Ni<sub>6</sub>CuIn<sub>5</sub> (space group P-6m2), cadmium substitutional on indium (site 2 of 4), 1 out of 15
functional: DFT-PBEsol
substitution energy E<sub>sub</sub>: 0.43 eV